Simulation summary

When La2Pd4Sn3Si (P-4m2) is calculated with HSE06 hybrid DFT, the computed E_gap is 0.0 eV.

We ran HSE06 hybrid DFT on tetragonal Co₃Ga₆Ni₂Rh (No. 139) and found that its computed E_gap is 0.0 eV.

We ran HSE06 hybrid DFT on monoclinic Cl₂Ge₂O₂Zn (No. 12) and found that its computed E_gap is 3.4 eV.

When tetragonal NOTi₄ (No. 109) is calculated with optB86b-vdW, the computed E_gap is 0.0 eV.

We ran HSE06+D3(BJ) on triclinic BiSe₂ (No. 2) (P = 2 GPa) and found that its computed E_gap is 0.8 eV.

When rhombohedral In₃Ni₄Sb₂Sn₃ (No. 160) is calculated with HSE06 hybrid DFT, the computed E_gap is 0.0 eV.

We ran HSE06 hybrid DFT on CaGeTe2 (Fd-3m) and found that its computed E_gap is 2.3 eV.

When rhombohedral Co₃Ge₃NiSi (No. 146) (-2.4% (101̄0) biaxial strain, out-of-plane dimension fixed) is calculated with HSE06 hybrid DFT, the computed E_gap is 0.0 eV.

When triclinic C₁₄H₄Te₁₂ (No. 2) is calculated with r2SCAN+D3(BJ), the computed E_gap is 0.4 eV.

When beta-GaN (+1.6% [110] uniaxial strain, lateral dimensions fixed) is calculated with CAM-B3LYP, the computed E_gap is 5.9 eV. Experiment gives unstrained GaN (cubic, F-43m) a band gap of 3.3 eV.

When tetragonal Cr₄Mg (No. 87) (with the lattice vectors of Cr₄Al) is calculated with LAK, the computed E_gap is 0.0 eV.

When rhombohedral Al₃As₈Ga₅ (No. 160) (25% unlike-species pairs, R3m ordering) is calculated with r2SCAN meta-GGA, the computed E_gap is 1.3 eV.

When monoclinic Be₂F₅K (No. 5) (-1% uniaxial strain parallel to [001]) is calculated with mBJ, the computed E_gap is 12.3 eV.

We ran HSE06 hybrid DFT on monoclinic AsLa₃S₃ (No. 11) (+1.6% uniaxial strain parallel to [001]) and found that its computed E_gap is 0.8 eV.

When cubic ReSTe (No. 216) is calculated with HSE06 hybrid DFT, the computed E_gap is 0.5 eV.

When ScAu6Zn (Cm) is calculated with HSE12s, the computed E_gap is 0.0 eV.